Computed values

ordered In0.5Al0.5N in Pmc21, F_i defect by r2SCAN, against HSE06's band edges -> defect's donor level, below the conduction-band bottom 1.75 eV, defect's acceptor level, above the valence-band top 0.84 eV, defect's deepest level, from the nearer band edge 0.84 eV
Ag2HgGeTe2S2 in C2, Ag_i defect by a hydrogen-like model (on r2SCAN+rVV10's band mass) (remark: a hydrogen-like estimate) -> defect's donor level, below the conduction-band bottom 0.01 eV, defect's deepest level, from the nearer band edge 0.01 eV